C2Ge2Pb3Sn (Pmm2, No. 25); MACE-MPA-0 (machine-learned potential); bulk elastic modulus: 59 GPa